Computed values

ordered Ga0.5Al0.5As (P-4m2, No. 115) by LDA -> theoretical bandgap energy 0.93 eV
ordered MgGe0.5Si0.5O3 (R3, No. 146) by MACE-MPA-0+D3(BJ) (machine-learned potential) -> shear modulus (VRH average) 112.8 GPa, VRH-averaged elastic modulus E 281.5 GPa, elastic stiffness constant C11 384.9 GPa, elastic stiffness constant C12 135.3 GPa, elastic stiffness constant C13 78.48 GPa, elastic stiffness constant C33 332.9 GPa
ordered NaCl0.6Br0.4 (Immm, No. 71) by PET-OMat-S (machine-learned potential) -> heat of formation -1.84 eV atom⁻¹
Fe3CoMn3 (Cm, No. 8), +0.5% isotropic strain within the (100) plane by LDA (remark: doubtful) -> mean density of states in a window of roughly ±0.2 eV centred on E_F 1.525 states/eV per atom